Computed values

| Compound | System | Functional | Remark | Result |
|---|---|---|---|---|
| bare W(110) | reaction Mo(CO)6 → Mo(CO)5* + CO* at a full inhibitor layer of benzaldehyde (bound by benzaldehyde → C7H5O* + ½ H2; 2.0 per nm²), 1.48 nm² cell, gas at 10 Pa | transition-state theory on optB88-vdW//r2SCAN+rVV10 | not checked against measurements; from a constrained structure, not a true saddle; with estimated vibrations | Arrhenius Ea of the reaction from the adsorbed state at 250 °C 0.69 eV; lg(k/s⁻¹) for the reaction starting from the adsorbed state, 250 °C 6.5; lg(k_rev/s⁻¹), T = 250 °C -2.6; log10 of the reactive sticking probability at 250 °C -8.0 |
| amorphous Si3N4 surface with 4.3 NH2 nm⁻² and 4.3 NH nm⁻² | reaction N-H* + Ru(EtCp)2 → N-Ru(EtCp)* + EtCpH (Ru(EtCp)2 = bis(ethylcyclopentadienyl)ruthenium) at a full inhibitor layer of 1,2,4-triazole (bound by triazole + NH2* → C2H2N3* + NH3; 3.4 per nm²), less one molecule per cell,, 1.16 nm² cell, gas at 10 Pa | transition-state theory on ωB97M-V//r2SCAN+rVV10 | not checked against measurements; its edge-sharing tetrahedra may be unusually reactive; one patch of a glass that a learned potential made; the slab has a lower form; with estimated vibrations | Arrhenius Ea of the reaction from the adsorbed state at 250 °C 3.45 eV; lg(k/s⁻¹) for the reaction starting from the adsorbed state, 250 °C -20.3; lg(k_rev/s⁻¹), T = 250 °C 4.2; Ea,des of the gaseous product at 250 °C (Arrhenius) 0.62 eV; log10 of the first-order rate constant for desorption of the gaseous product in s⁻¹ at 250 °C 12.4; log10 of the reactive sticking probability at 250 °C -26.9 |
| amorphous Al2O3 with 7.2 OH per nm² | reaction [C3H7O]* + Mo(CO)6 → [C3H7O]Mo(CO)5* + CO at a full inhibitor layer of isopropanol (bound by iPrOH + OH* → C3H7O* + H2O; 3.6 per nm²), less one molecule per cell,, 1.11 nm² cell, gas at 10 Pa | transition-state theory on optB88-vdW//r2SCAN+rVV10 | not checked against measurements; one patch of a glass that a learned potential made; the slab has a lower form; with estimated vibrations | Arrhenius Ea of the reaction from the adsorbed state at 250 °C 1.35 eV; lg(k/s⁻¹) for the reaction starting from the adsorbed state, 250 °C -0.6; lg(k_rev/s⁻¹), T = 250 °C 9.5; log10 of the reactive sticking probability at 250 °C -10.1 |
| bare Ru(0001) surface | reaction Ru(EtCp)2 → C14H17Ru* + H* (by C-H scission; Ru(EtCp)2 = bis(ethylcyclopentadienyl)ruthenium) at a full inhibitor layer of thiophene (bound by thiophene → C4H4S*; 2.5 per nm²), 1.57 nm² cell, gas at 10 Pa | transition-state theory on rev-vdW-DF2//r2SCAN+rVV10 | not checked against measurements; with estimated vibrations | Arrhenius Ea of the reaction from the adsorbed state at 250 °C 0.72 eV; lg(k/s⁻¹) for the reaction starting from the adsorbed state, 250 °C 5.9; lg(k_rev/s⁻¹), T = 250 °C 12.8; log10 of the reactive sticking probability at 250 °C -5.2 |